DFT results

Compound & System & Theory & Remark & Result \\
\hline
O-site F in amorphous In-Zn mixed oxide ([In]:[Zn] = 1:5) & at the oxygen position bound to zinc at 1.96, 1.98 and 2.00 Å and to indium at 2.23 Å before defect formation & HISS & a learned potential made the glass; not checked against measurements; one site in one model; in a larger cell the conduction band may take its electrons & transition level ε(+1/−1) measured down from the CBM -0.87 eV \\
S–Os pair (neutral atoms, isolated) & pair energy minus the sum of the isolated-atom energies, lowest state found & scalar-relativistic r²SCAN & not checked against measurements; lacks spin-orbit coupling, which matters here & V(r = 1.6 Å) 1.557 eV; V(r = 1.8 Å) -3.190 eV; V(r = 2 Å) -4.603 eV \\
P21/c ZrO2 with 18.8% of the cations replaced by Y, charge-balanced by O vacancies at 4.69% site concentration & zero external stress, random alloy modelled by one Zr26Y6O61 SQS & GGA-PBEsol & - & minimum pseudocubic lattice parameter 5.198 Å; middle pseudocubic lattice parameter 5.225 Å; longest pseudocubic lattice parameter 5.334 Å \\
(101) facet of SiO2 in the α-cristobalite phase capped with 4.9 OCH3 per nm² & surface C atom (bonded to 3 H and O; level with the surface's top heavy atom; one of 8 alike) & r²SCAN ΔSCF on r²SCAN+rVV10 geometries & its lab check passed, but had no case like this & EB(C 1s) (E_vac = 0, calibrated to one experimental line) 291.12 eV \\
amorphous mixed oxide of indium, gallium and zinc in the atomic proportions 10:1:1 & In atom (neighbours O at 2.06, 2.12, 2.17, 2.20, 2.35 and 2.43 Å; nearest metal In at 3.25 Å; 5.93 Å from the defect) at an O vacancy holding one H (charge 0; as H on metal; the missing O was bonded to 4 In; nearest metals In at 1.9 Å, In at 2.3 Å, Zn at 2.6 Å, In at 2.8 Å and In at 2.9 Å) & HSE06 on r²SCAN geometries & a learned potential made the glass; it may ionize in a larger cell; this form is never the stable one in HSE06 & l = 0 component of the spin population in the atom's PAW augmentation sphere 0.004 electrons; spin-up minus spin-down p occupancy of the atom's PAW sphere 0.002 electrons; d-projected spin population within the atomic PAW sphere 0.001 electrons \\
splitting of GeF3-OGe(OH)3 (GeO2 model cluster) at the Ge–O bond by H2O2 (its O–O bond remaining unbroken) under aqueous conditions & explicit solvation by 3 further H2O, 1 mol dm⁻³ etchant, by an associative mechanism & LC-ωPBE-D3(BJ)/SMD//B3LYP-D4 & this method missed its lab check; the change with temperature is unreliable & lg(k/s⁻¹) per bond from Eyring theory at 80 °C and c(etchant) = 1 mol/L 6.7 \\
CO on P's site in free-standing monolayer phosphorene & - & HSE & such values missed their lab check & transition level ε(0/−1) measured from the VBM 0.86 eV; transition level ε(0/−1) measured down from the CBM 0.74 eV; position of the 0/-1 defect transition level relative to E_vac -4.60 eV \\
In2O3 (cubic, Ia-3) with 4.17% F occupancy of the O sublattice (1.9×10²¹ cm⁻³) & without spin-orbit coupling, periodic arrangement of neutral dopant atoms, undoped bulk r2SCAN cell dimensions & TASK on r²SCAN geometries & not checked against measurements & ratio of free-electron concentration to dopant concentration 1 \\
gas-phase dissociation C4F10 → n-C4F9 + F & parent molecule: decafluorobutane & ωB97M-V//ωB97X-D3(BJ) & not checked against measurements & 0 K bond dissociation energy 5.31 eV \\
gas-phase dissociative ionization e⁻ + GaMe(OSiMe3) → GaMe⁺ + OSiMe3 + 2 e⁻ & - & PBE0-D3(BJ)//ωB97X-D3(BJ) & not checked against measurements & thermochemical reaction threshold ΔE(0 K) 10.76 eV \\
product complex of the gas-phase protolysis Ru(EtCp)2 + HCl → Ru(EtCp)Cl + EtCpH & singlet; EtCpH: 1-ethylcyclopentadiene & r²SCAN-D4//ωB97X-D3(BJ) & not checked against measurements & relative enthalpy ΔH at 298 K (isolated reactants taken as zero) 15.0 kJ/mol \\
NH2/NH-terminated β-Si3N4(0001) (6.0 NH2 nm⁻², 6.0 NH nm⁻²) & band of the antisymmetric N-H stretch of weakly hydrogen-bonded NH2 bonded to Si (2 modes per cell) at the reacting site after the step N-H* + Hf(MeCp)2Me(OMe) → N-Hf(MeCp)2(OMe)* + CH4, computational cell 1.5 nm² in area & r²SCAN+rVV10 & such values missed their lab check in r2SCAN+rVV10; the product may have lower forms & harmonic vibrational frequency of the band's lowest mode 3588 1/cm; harmonic wave number of the uppermost mode in the band 3599 1/cm \\